Computed values

Compound	Space group	Case	Method	Remark	Result
Sn3SiO8	Immm	-	DD-r2SCANH with spin-orbit coupling	-	calculated band gap Eg 4.6 eV
Mg3Pd4Bi	Im-3m	-	r²SCAN	-	E_form -0.6 eV atom⁻¹
Tb7Cu3Te12	P31m	-	r²SCAN	-	E_form -1.3 eV atom⁻¹
RuBe4 (021) surface	Cmcm	-	GGA-PBEsol	-	surface energy σ 2.5 J/m²
Ge2Te3	P-1	temperature: 300, grain: 20	HSE06+D3	-	lattice thermal conductivity along the most conductive direction at 300 K from the Boltzmann transport equation with HSE06 1.62 W/mK; mean phonon thermal conductivity κph at 300 K for isotopically pure material (Boltzmann transport, HSE06) 1.13 W/mK; fraction of the scattering of heat-carrying phonons arising from four-phonon (4ph) processes in an HSE06 Boltzmann transport calculation at 300 K 10.7 %; cutoff MFP giving half of the total lattice thermal conductivity at 300 K by the BTE with the HSE06 hybrid functional 11.4 nm; lattice thermal conductivity along the a axis at 300 K from the Boltzmann transport equation with HSE06 1.07 W/mK; κL along b at 300 K (BTE, HSE06) 1.61 W/mK
Hf2MoIr	Fm-3m	-	r²SCAN	-	E_form -0.7 eV atom⁻¹
ScPdZn	Pnma	-	r²SCAN	-	bulk elastic modulus 106 GPa
Li2Ti3O7	P21/m	(10-1) surface	r²SCAN	-	surface energy σ 0.8 J/m²
Sc3InS6	C2/c	-	r2SCAN+rVV10	-	E_form -1.8 eV atom⁻¹
MgHfN2	I41/amd	-	r²SCAN	-	phonon mean free path at which the normalized cumulative κL reaches 0.5 (BTE with r2SCAN, T = 300 K) 248.5 nm; four-phonon scattering fraction for heat-carrying modes at 300 K from the Boltzmann transport equation with r2SCAN 11.4 %
CdIn2GeSb4	I-42m	-	HSE	-	calculated band gap Eg 0.2 eV
Sc5Sb4S	I4/m	-	r²SCAN	-	theoretical density 5.17 g/cm^3; energy relative to competing phases 44 meV per atom; E_coh per atom 4.61 eV atom⁻¹; DOS(EF) 0.26 per eV per atom
Ba2Mn2As2O	P6_3/mmc	-	r2SCAN+rVV10	-	theoretical density 5.49 g/cm^3; energy relative to competing phases 64 meV per atom; E_coh per atom 4.39 eV atom⁻¹
In2Mo3O12	Pbcn	-	PBE0	-	magnetic moment 0.0 μ_B/atom
Rh3In	P6_3/mmc	-	r2SCAN with the coupling to phonons	-	linear specific heat coefficient γel (r2SCAN, incl. any SOC correction) 6.93 mJ/(mol K²)
zircon-type ScPO4	-	-	r²SCAN	-	frequency of the highest optical mode at q = 0 neglecting LO–TO splitting 1086 cm-1; relative contribution of the most intense infrared peak in the range 770–1250 cm⁻¹ to the total intensity of the whole spectrum 39 %; integrated intensity of the strongest infrared band in the 770–1250 cm⁻¹ region 2280 km/mol per formula unit; summed intensity of all IR-active modes within 770–1250 cm⁻¹ per unit volume 54.96 km/mol per Å³; position of the strongest infrared absorption line in the range 770 to 1250 cm⁻¹ 992 cm-1
Li2CaGeO4	I-42m	-	Boltzmann equation in r2SCAN	-	wave-like tunneling fraction of the lattice thermal conductivity at 300 K from the Boltzmann transport equation with r2SCAN 5.00 %; ratio of largest to smallest principal lattice thermal conductivity at 300 K from the phonon Boltzmann equation at the r²SCAN level 1.55; lowest principal lattice thermal conductivity at 300 K from the phonon Boltzmann equation with r2SCAN force constants 5.67 W/mK; r2SCAN BTE mode-averaged phonon linewidth normalized by frequency at 300 K 1.90 %; mean phonon thermal conductivity at 300 K calculated with the r2SCAN functional 7.7 W/mK
Ni6Zn5Al	P2/m	-	r²SCAN	-	E_form -0.3 eV atom⁻¹
Cu2O	Pn-3m	-	phonons at Γ and the response to a field (r2SCAN)	-	εs (AMSET input) 9.2; effective polar-mode energy Epo 51 meV
MoZn7	Fm-3m	-	r2SCAN, for the best-conducting or the mean polarisation	above a zero of ε1 at 1.38 eV that is too damped to count	energy of the lowest-lying plasmon mode for the most conducting or the mean polarization 13.54 eV
SrCu5P3	Cmcm	wavelength: 633, thickness: 10	r²SCAN	-	minimum plasma energy over polarizations 2.24 eV; intermediate-to-maximum principal plasma frequency ratio 0.79; optical reflectivity at a wavelength of 633 nm 33 %; plasmonic quality factor −ε1/ε2 at 633 nm 0.00; CIE 1976 lightness (L*) 67; red–green coordinate a* -2
Zn2SnSiP4	I-4	-	HSE	-	calculated band gap Eg 2.0 eV
rhombohedral LaGaO3	R-3c	-	G₀W₀@r2SCAN, with spin-orbit coupling where it matters, at 300 K	-	p-type DOS effective mass md* at the G₀W₀ level 7.07 mₑ
NaSb	P2_1/c	-	r2SCAN's bands fitted to HSE06's (with spin-orbit coupling)	-	bandgap of the input band structure (HSE06 with SOC) 0.89 eV